DFT results

HSE06 gives the Ga-vacancy pair (GaAs–VAs) in zinc-blende gallium(III) arsenide (charge +2, spin 1/2, about Cs symmetry, nucleus: As with 4 Ga at 2.44 to 2.47 Å, 3.99 Å from the atom with the most spin, mean of 2 alike) (remark: probably depends on the cell's size) a ⁷⁵As NQCC of 18.2 MHz, an asymmetry parameter η of 0.31, a net spin within the atom's Voronoi cell of 0.070 electrons, a l = 0 projected spin population in the atom's PAW sphere of 0.003 electrons, an integrated p spin density inside the atomic PAW sphere of 0.038 electrons and an integrated d spin density inside the atomic PAW sphere of 0.001 electrons.